We ran DFT-PBEsol on Mg2SiGeO6 in C2/m and found that its calculated E_gap is 3.62 eV.
When Fr2AgYBr2Cl4 in I4/mmm, #139 is calculated with optB86b-vdW, the atomic volume is 32.0 Å³ per atom.
We ran DFT (LDA) on CaAg2S2 in P-3m1, #164 and found that its directionally averaged hole effective mass (harmonic mean) is 0.345 m_0, its Voigt–Reuss–Hill shear modulus is 32.23 GPa, its E_Hill is 85.19 GPa, its elastic modulus C11 is 126.5 GPa and its elastic modulus C12 is 62.47 GPa.
When Ga2GeSb2Te7 in P-3m1, #164 (at the lattice parameters of Sc2GeSb2Te7) is calculated with rVV10 (remark: without LO-TO splitting), the ω_max(Γ) is 165 1/cm.
We ran DFT-r2SCAN on InBiO2 in C2/m, #12 and found that its density of states within about 0.4 eV of the Fermi energy is 0.137 states/eV per atom and its frequency of the highest optical mode at Γ in the computed cell is 529.6 1/cm.
We ran SevenNet-l3i5 (machine-learned potential) on Ni2CuGa4 in I4/mmm, #139 and found that its elastic modulus C44 is 37.77 GPa, its Poisson's ratio (Hill) is 0.405, its aggregate compressional wave velocity VP is 4.393 km/s, its vt (polycrystal) is 1.753 km/s and its Debye temperature ΘD from the average sound velocity is 245.1 K.
We ran EAM (force field) on L12 PtCo3 and found that its lowest zone-center optical phonon frequency (negative if imaginary) is 150.4 1/cm.
We ran DFT-HSE06 on BaSrCa2P2O in I4mm (-0.5% uniaxial strain along [001]) and found that its calculated lowest direct band-gap energy E_dir is 1.478 eV, its E(ε) − E(0) is 0.164 meV/atom and its uniaxial stress (tension positive) is -0.431 GPa.
We ran MS-PBEl on LaRu2SiAs in I4mm, #107 and found that its atomic volume is 18.0 Å³ per atom.
We ran PBE0 on CuScO2 in C2/m and found that its calculated E_gap is 4.34 eV. When CuScO2 (phase not stated) is measured, the optical gap is 3.3 eV.
We ran DFT-PBEsol on Ba3SrC8 in C2, #5 (strained +1.8% in shear between [100] and [010]) (remark: without LO-TO splitting) and found that its ω_max(Γ) is 1863 1/cm.
When Au2B in Pnnm, #58 is calculated with BLYP, the calculated E_gap is 0.00 eV.